First-principles data

With r2SCAN, we obtain for In₃S₄ in #12 a calculated band-gap energy of 0.0 eV.

With r2SCAN, we obtain for spinel magnesium chromite a G of 75 GPa and an elastic modulus (E) of 198 GPa.